Calculated properties

a-Al<sub>2</sub>O<sub>3</sub> with a surface OH coverage of 7.2 per nm², reaction SiMe2(tBu)(NMe2) → SiMe2(tBu)* + NMe2* (SiMe2(tBu)(NMe2) = (tert-butyl)(dimethylamino)dimethylsilane), 1.11 nm² surface unit cell, gas-phase pressure of 10 Pa; transition-state theory on optB88-vdW//r2SCAN+rVV10 (remark: r2SCAN+rVV10 missed its lab check on sticking probabilities; a lower path may exist; one patch of a glass that a learned potential made; other bonds change too; the slab has a lower form; with estimated vibrations); log10(net TOF / s⁻¹) at 150 °C, without competing reactions -15.7; log10(net TOF / s⁻¹) at 250 °C, without competing reactions -13.4; log10(net TOF / s⁻¹) at 350 °C, without competing reactions -11.9; log10(net TOF / s⁻¹) at 450 °C, without competing reactions -11.0
the gas-phase ion-pair formation e⁻ + GeH(vinyl) → Ge(vinyl)⁺ + H⁻ + e⁻; r2SCAN-D4//ωB97X-D3(BJ) (remark: not checked against measurements); thermochemical onset at 0 K 9.12 eV
formation of Si(OH)<sub>4</sub> and ZrF(OH)<sub>3</sub> from HF and Zr(OH)<sub>3</sub>(OSi(OH)<sub>3</sub>) in an aqueous medium, 1 molar in pure water, molecules treated as undissociated, explicit solvent omitted; LC-ωPBE-D3(BJ)/SMD//B3LYP-D4 (remark: checked against only a few measurements; the continuum hydrates HF too weakly); reaction Gibbs energy Δ<sub>r</sub>G at 25 °C -43.2 kJ/mol
In<sub>2</sub>O<sub>3</sub> with an amorphous structure, O atom (bonded to 4 In; 3.49 Å from the defect) (the higher in shift of 2 such) at interstitial H (charge +1; as a hydroxyl; nearest metals In at 2.4 Å, In at 2.4 Å, In at 2.8 Å, In at 2.9 Å and In at 3.3 Å); DFT (r2SCAN) (remark: not checked against measurements; a learned potential made the glass; without the cell's charged background, about 0.2 eV higher per unit of positive charge; with the core hole its sign may differ); O 1s XPS binding energy shift (initial-state approximation) referenced to the mean of all O sites in the defect-free film -0.07 eV; initial-state oxygen 1s core-electron binding energy minus that of the same atom without the defect 0.00 eV
O-vacancy defect near the interface of an amorphous HfO<sub>2</sub> film on amorphous Al<sub>2</sub>O<sub>3</sub>, 0.9 Å into the amorphous HfO2 from interface 1, total charge 0, reaction: among the atoms of the O vacancy + H2, a step that breaks Hf-H, Hf-H and Al-H and forms Hf-H, Hf-H and Al-H; r2SCAN + harmonic transition-state theory (remark: one path at one site in one model; a more direct path may be much lower; only H's modes are counted; no tunnelling; not checked against measurements); factor by which the forward reaction is faster with hydrogen than with deuterium at 125 °C 0.7; factor by which the forward reaction is faster with hydrogen than with deuterium at 400 °C 0.9; reverse H/D kinetic isotope effect at 125 °C 0.7; reverse H/D kinetic isotope effect at 400 °C 0.9
Ir [#225], Y replacing Ir at the peak of the γ-surface path for a 1/6[11-2] displacement on (111); DFT (r2SCAN); net atomic charge of Y from Bader analysis, site nearest the fault plane 1.64 e; distance between yttrium and its closest atom, for Y on the site nearest the fault plane 2.738 Å; Bader charge of Y far from the fault 1.62 e; d<sub>NN</sub>(Y) far from the fault 2.769 Å; V<sub>rel</sub> (far from the fault) 8.0 Å^3
reaction IrH(PF3)4(g) + 5/2 [Al(N(CH3)2)3]2(g) → IrAl(s) + 4 AlF3(g) + 15 CH3NCH2(g) + 2 H2(g) + 4 PH3(g); RPBE//rev-vdW-DF2 (remark: this method missed its lab check, putting depositions too far uphill); electronic energy change of the reaction, ΔE 9.53 eV; reaction free energy at 200 °C with each gas at 1 bar -10.49 eV; reaction free energy at 300 °C with each gas at 1 bar -14.05 eV; reaction free energy at 400 °C with each gas at 1 bar -17.61 eV
the aqueous cleavage of the Si-O bond of SiH3-OH by H3PO4, 3 further explicit waters, etchant at 1 mol/L, associative path; LC-ωPBE-D3(BJ)/SMD//B3LYP-D4 (remark: this method missed its lab check; no saddle was found, so a constrained structure stands in for it); Gibbs energy at 25 °C of the second transition state, where the silicon–oxygen bond breaks, referenced to infinitely separated reactants 32.5 kJ/mol
a-Si<sub>3</sub>N<sub>4</sub> surface bearing 4.3 NH<sub>2</sub> groups and 4.3 NH groups per nm², reaction N-H* + Ru(tmm)(CO)3 → N-Ru(CO)3(tmm·H)* (Ru(tmm)(CO)3 = tricarbonyl(trimethylenemethane)ruthenium) at a full inhibitor layer of benzotriazole (bound by benzotriazole + NH2* → C6H4N3* + NH3; 3.4 per nm²), 1.16 nm² supercell; rev-vdW-DF2//r2SCAN+rVV10 (remark: not checked against measurements; its edge-sharing tetrahedra may be unusually reactive; one patch of a glass that a learned potential made; the slab has a lower form); reaction energy from the separated reactants to the adsorbed products 1.94 eV
interstitial H in amorphous In-Ga-Zn oxide (In:Ga:Zn = 1:2:1), Fermi level at the conduction band minimum, against ½H2; HSE06 (relaxed in HSE06) (remark: a learned potential made the glass; not checked against measurements; some of its traps are shallow in r2SCAN, and may ionise in a larger cell); standard deviation of the formation energy over sites, charge state -1 0.39 eV
WC [#187], silicon atoms randomly occupying tungsten lattice sites, c = 5.9/100 per lattice site, or 12% relative to W sites only; DFT (PBEsol) (remark: some light atoms bonded to each other); rms displacement u<sub>rms</sub> of atoms from their lattice sites 0.09 Å; largest principal strain against the perfect crystal at equal volume (in any cell, uncertain by up to 2 points) 0.5 %
rutile SnO<sub>2</sub>, V<sub>O</sub>–Al<sub>Sn</sub> center, charge +1, atom: O with 1 Al at 1.77 Å and 2 Sn at 2.05 Å, 1.8 Å from the defect; r2SCAN ΔSCF (remark: such values missed their lab check); O 1s core-level shift relative to the perfect crystal 0.26 eV; initial-state O 1s binding-energy shift with respect to the pristine crystal -0.07 eV; screening contribution to the O 1s binding-energy shift with respect to the pristine crystal 0.33 eV